TiCuZn (P4mm), on the lattice of TiRhZn by PBEsol+DMFT => largest persistent d-electron local moment in the paramagnet 0.503 μB, largest instantaneous d-shell moment m_inst 1.772 μB, quasiparticle mass renormalization 1.447
cesium hexafluoroosmate(V) (R-3, #148) by SevenNet-0 (machine-learned potential) (remark: without LO-TO splitting) => maximum zone-center phonon frequency (no LO-TO splitting) 610 cm-1
AgCdAsS4 (I-4, #82) by GW (G0W0 from r²SCAN) => theoretical band gap Eg 2.62 eV
Ca2Al2Se5 (P-3m1, #164), under biaxial strain of +0.5% in the (0001) plane by rVV10 (remark: without LO-TO splitting) => maximum zone-center phonon frequency (no LO-TO splitting) 442 cm-1
Sc3Se2S (Cmcm, #63) by vdW-DF-C09 => volume per atom 19.2 Å3/atom
KNaHOCl (Pm, #6) by r²SCAN+D3(BJ) => average ε∞ 2.307, static refractive index n(0) averaged over directions 1.519
CaPt3B2 (P6/mmm, #191) by GGA-PBEsol => DOS near EF (about ±0.2 eV) 0.285 states/eV per atom, G_Hill 102.4 GPa, Hill-averaged Young's modulus 264.0 GPa, elastic constant C11 355.9 GPa, elastic constant C12 129.8 GPa, elastic constant C13 141.0 GPa
Cs2H2S (C2/c, #15) by r²SCAN+D3(BJ) (remark: doubtful: it includes the strain energy of another functional's geometry) => enthalpy of formation -0.81 eV per atom
tetrafluorosilane (I-43m, #217), pressurized to 4 GPa by DFT-LDA => theoretical band gap Eg 7.57 eV
SbOCl2Br (C2/m) by vdW-DF-C09 => volume per atom 23.1 Å3/atom
CuC2NH2Br (P-1, #2), under biaxial strain of +2.4% in the (010) plane by HSE06+D3(BJ) (remark: without LO-TO splitting) => maximum zone-center phonon frequency (no LO-TO splitting) 3222 cm-1
TiSnO4 (I4_1md, #109) by GGA-PBEsol (remark: doubtful: two programs disagree under PBEsol) => static dielectric constant 101.3